1. diamond cubic elemental silicon, C(i)–Te(Si) pair, total magnetic moment 1 μB for q = +1 and 0 μB for q = 0: DFT-r2SCAN (remark: this method missed its lab check) (0/+1) level relative to the valence band maximum 0.36 eV, (0/+1) level's depth below the conduction band minimum 0.42 eV
2. elementary step CH2CH* + O* → CH2C* + OH* on Rh(100): RPBE//rev-vdW-DF2 (remark: not checked against measurements) reaction energy relative to isolated adsorbed species, without coadsorbate interactions -0.53 eV
3. the reactant complex of the gas-phase ligand exchange PtF6 + Al(CH3)2Cl → PtClF5 + Al(CH3)2F, triplet: ωB97X-D3(BJ) Al–F distance (bond formed in the reaction) 1.84 angstrom, Al-F Mayer bond order (bond formed by the reaction) 0.60
4. uncovered (111) face of aluminum, surface Al atom (bonded to 7 Al, and to Cl of the adsorbate; 0.3 Å above the adsorbate-free surface's top heavy atom; one of 2 alike) beside intact adsorbed Si2Cl6, adsorbate coverage of 0.91 per nm²: r²SCAN ΔSCF on r²SCAN+rVV10 geometries (remark: its lab check passed, but had no case like this; partly dissociated, with a bond stretched by over 18%; at best metastable, as a reacted form is lower) Al 2p3/2 core-level binding energy (CLBE, Fermi-level reference, aligned to one measured peak) 73.08 eV, ΔBE(Al 2p3/2) vs. the substrate peak 0.43 eV, initial-state component of the Al 2p3/2 binding energy shift with respect to the substrate line 0.42 eV, relaxation contribution to the Al 2p3/2 chemical shift with respect to the substrate peak 0.01 eV